We ran RPBE on r²SCAN geometries on Na migration by the interstitial mechanism in NbB2 (P6/mmm) (remark: not checked against measurements) and found that its barrier to migration parallel to the (001) plane is 0.96 eV, its migration energy for three-dimensional diffusion is 1.56 eV, its solution energy at the highest saddle point, relative to bulk Na is 12.40 eV, its true interstitial energy above the ground-state configuration on a host lattice site is 0.66 eV and its direct interstitial hopping barrier (no intermediate substitutional configuration) is 0.31 eV. We ran RPBE on r²SCAN geometries on Ni diffusion by exchange with a vacancy in ZrSi$_{2}$ (Cmcm, #63) (substitutional on the Si site, bound to V_Si, lattice parameters c < a < b) (remark: not checked against measurements; activation energies built on it missed their lab check) and found that its migration energy along [001] is 0.95 eV, its in-plane (010) migration barrier, upper bound is 1.08 eV, its upper bound on the 3D migration barrier is 1.77 eV and its highest saddle-point energy for solute jumps, relative to the most stable solute–vacancy pair is 0.93 eV. We ran optB86b-vdW on r²SCAN geometries on Pd migration by the vacancy mechanism in Ti2N (P42/mnm) (on Ti's site, paired with a vacancy of Ti) (remark: not checked against measurements; activation energies built on it missed their lab check) and found that its migration energy for three-dimensional diffusion is 2.20 eV and its highest saddle-point energy for solute jumps, relative to the most stable solute–vacancy pair is 1.09 eV. When diffusion of the Si self-interstitial along the coincidence interface of Si-terminated NiSi2(111) with N-terminated TiN(111) (coincidence-site match of 7:12 surface cells, θ = 10.9°, TiN strain -2.8%, -2.8%) is calculated with DFT-PBEsol (remark: the same calculation in r2SCAN missed its lab check; an idealized interface), the migration energy along [-101] is 1.32 eV and the migration energy along [1-21] is 1.32 eV. When Pt hopping between interstitial positions in m-ZrO$_{2}$ (path: the lowest for long-range travel along one line, charge +2) is calculated with DFT (r2SCAN) (remark: not checked against measurements), the migration energy is 3.73 eV. We ran RPBE on r²SCAN geometries on Ge migration by the vacancy mechanism in TiTaN2 (I41/amd) (an ordered alloy, on N's site, paired with a vacancy of N) (remark: not checked against measurements; activation energies built on it missed their lab check) and found that its barrier to migration parallel to the (001) plane is 2.53 eV, its upper bound on the 3D migration barrier is 2.53 eV and its highest saddle-point energy for solute jumps, relative to the most stable solute–vacancy pair is 2.59 eV. When Ni diffusion by exchange with a vacancy in RuSi (Pm-3m, #221) (substituting for Si, as a complex with a vacant Si site) is calculated with RPBE on r²SCAN geometries (remark: not checked against measurements; activation energies built on it missed their lab check), the migration energy for three-dimensional diffusion is 2.65 eV and the highest saddle-point energy for solute jumps, relative to the most stable solute–vacancy pair is 2.65 eV. We ran PBEsol on r²SCAN geometries on Rh diffusion by exchange with a vacancy in Ti$_{2}$AlC (P6$_{3}$/mmc, #194) (substituting for Al, as a complex with a vacant Al site) (remark: not checked against measurements; activation energies built on it missed their lab check) and found that its barrier to migration parallel to the (001) plane is 0.93 eV and its highest saddle-point energy for solute jumps, relative to the most stable solute–vacancy pair is 0.34 eV. We ran DFT-PBEsol on boundary diffusion of interstitial B along the [1-10]-axis Σ3 (111) symmetric tilt grain boundary in CsCl-type RuAl (remark: not checked against measurements; some host atoms leave their sites in the lowest form) and found that its migration energy along [1-10] is 0.96 eV, its migration energy along [11-2] is 0.96 eV, its minimum migration barrier over directions, relative to the bulk value is -0.41 eV and its migration barrier in the easiest direction minus the bulk's, plus the segregation energy is -0.66 eV. When Bi diffusion by exchange with a vacancy in ZrN (Fm-3m, #225) (substituting for N, as a complex with a vacant N site) is calculated with DFT (r2SCAN) (remark: not checked against measurements; activation energies built on it missed their lab check), the migration energy for three-dimensional diffusion is 3.06 eV and the highest saddle-point energy for solute jumps, relative to the most stable solute–vacancy pair is 2.58 eV. When diffusion of the substitutional Ru–V_Ni complex along the [1-10]-axis Σ3 (111) symmetric tilt grain boundary of NiAl (CsCl type) is calculated with DFT-PBEsol (remark: not checked against measurements; a lower path may exist), the migration energy along [1-10] is 3.06 eV, the migration energy along [11-2] is 3.06 eV, the minimum migration barrier over directions, relative to the bulk value is -0.33 eV and the migration barrier in the easiest direction minus the bulk's, plus the segregation energy is -0.64 eV. When Cd hopping between interstitial positions in Ta$_{2}$C (P-3m1, #164) is calculated with PBEsol on r²SCAN geometries (remark: not checked against measurements), the barrier to migration parallel to the (001) plane is 3.52 eV, the upper bound on the 3D migration barrier is 4.32 eV, the solution energy at the highest saddle point, relative to bulk Cd is 11.60 eV, the true interstitial energy above the ground-state configuration on a host lattice site is 0.67 eV and the direct interstitial hopping barrier (no intermediate substitutional configuration) is 3.12 eV. When Ga migration by the vacancy mechanism in Nb4N3 (I4/mmm) (on Nb's site, paired with a vacancy of Nb) is calculated with optB86b-vdW on r²SCAN geometries (remark: not checked against measurements; activation energies built on it missed their lab check), the barrier to migration parallel to the (001) plane is 3.56 eV, the upper bound on the 3D migration barrier is 3.96 eV and the highest saddle-point energy for solute jumps, relative to the most stable solute–vacancy pair is 1.59 eV. We ran PBEsol on r²SCAN geometries on Fe hopping between interstitial positions in TiSi$_{2}$ (Cmcm, #63) (b > c > a) (remark: not checked against measurements; a structure wasn't relaxed in its final electronic state) and found that its migration energy along [100] is 3.82 eV, its in-plane (010) migration barrier, upper bound is 4.06 eV, its upper bound on the 3D migration barrier is 4.06 eV and its solution energy at the highest saddle point, relative to bulk Fe is 3.79 eV. We ran PBEsol on r²SCAN geometries on Ta diffusion by exchange with a vacancy in Hf (P6$_{3}$/mmc, #194) (substituting for Hf, as a complex with a vacant Hf site) (remark: not checked against measurements) and found that its barrier to migration parallel to the (001) plane is 0.98 eV, its upper bound on the 3D migration barrier is 1.12 eV, its highest saddle-point energy for solute jumps, relative to the most stable solute–vacancy pair is 0.98 eV and its E$_{b}$(solute–vacancy), with E$_{b}$ > 0 for attraction is 0.07 eV. When diffusion of the pair of substitutional Nb and a vacancy on Al sites along the Σ5 (210)[001] symmetric tilt grain boundary in L12 Al3Sc is calculated with RPBE (remark: not checked against measurements), the migration energy along [001] is 0.84 eV, the migration energy along [1-20] is 1.37 eV, the minimum migration barrier over directions, relative to the bulk value is -0.50 eV and the migration barrier in the easiest direction minus the bulk's, plus the segregation energy is -1.61 eV. We ran DFT (r2SCAN) on Sb hopping between interstitial positions in WSi$_{2}$ (I4/mmm, #139) (remark: not checked against measurements) and found that its barrier to migration parallel to the (001) plane is 2.98 eV and its upper bound on the 3D migration barrier is 4.05 eV. When diffusion of the pair of substitutional P and a vacancy on Si sites along the Σ5 (310)[001] symmetric tilt grain boundary in fluorite NiSi2 is calculated with DFT-PBEsol (remark: not checked against measurements; a lower path may exist), the migration energy along [001] is 1.58 eV, the migration energy along [1-30] is 1.88 eV, the minimum migration barrier over directions, relative to the bulk value is 0.26 eV and the migration barrier in the easiest direction minus the bulk's, plus the segregation energy is -0.37 eV. We ran DFT (r2SCAN) on Mn hopping between interstitial positions in GaP (path: the lowest for long-range travel, charge +2) (remark: not checked against measurements) and found that its migration energy is 0.92 eV, its migration volume (positive if pressure raises the barrier) is 3.7 Å3, its ∂E$_{m}$/∂ε$_{biax}$ in the (001) plane, tensile strain positive is -24 meV/%, its minimum strain derivative of the migration barrier over orientations, uniaxial stress along [110] (tensile strain positive) is -22 meV/% and its maximum strain derivative of the migration barrier over orientations, uniaxial stress along [110] (tensile strain positive) is -1 meV/%. When Sb hopping between interstitial positions in Nb$_{2}$N (P-31m, #162) is calculated with RPBE on r²SCAN geometries (remark: not checked against measurements; a lower, disordered structure isn't counted), the barrier to migration parallel to the (001) plane is 0.81 eV, the migration energy for three-dimensional diffusion is 1.91 eV, the solution energy at the highest saddle point, relative to bulk Sb is 8.71 eV, the true interstitial energy above the ground-state configuration on a host lattice site is 0.31 eV and the direct interstitial hopping barrier (no intermediate substitutional configuration) is 0.51 eV. We ran hybrid DFT (HSE06) on diffusion of the O self-interstitial along the (101) twin boundary in monoclinic HfO2 (charge -2) (remark: the same calculation in r2SCAN missed its lab check; no finite-size charge correction) and found that its migration energy along [010] is 0.75 eV, its migration energy along [-101] is 0.58 eV and its minimum migration barrier over directions, relative to the bulk value is 0.34 eV. When Ti diffusion by exchange with a vacancy in HfB$_{2}$ (P6/mmm, #191) (substituting for Hf, as a complex with a vacant Hf site) is calculated with optB86b-vdW on r²SCAN geometries (remark: not checked against measurements; activation energies built on it missed their lab check), the barrier to migration parallel to the (001) plane is 6.19 eV, the upper bound on the 3D migration barrier is 8.79 eV and the highest saddle-point energy for solute jumps, relative to the most stable solute–vacancy pair is 5.60 eV. We ran optB86b-vdW on r²SCAN geometries on Pt diffusion by exchange with a vacancy in MoC (P-6m2, #187) (substituting for C, as a complex with a vacant C site) (remark: not checked against measurements; an upper bound; activation energies built on it missed their lab check) and found that its barrier to migration parallel to the (001) plane is 3.18 eV, its upper bound on the 3D migration barrier is 4.35 eV and its highest saddle-point energy for solute jumps, relative to the most stable solute–vacancy pair is 1.72 eV. When diffusion of the substitutional S–V_Ir complex along the [1-10]-axis Σ3 (112) symmetric tilt grain boundary of IrAl (CsCl type) is calculated with DFT-PBEsol (remark: not checked against measurements; a path might leave an antisite behind; a lower path may exist), the migration energy along [11-1] is 4.71 eV, the minimum migration barrier over directions, relative to the bulk value is -0.50 eV and the migration barrier in the easiest direction minus the bulk's, plus the segregation energy is -1.52 eV.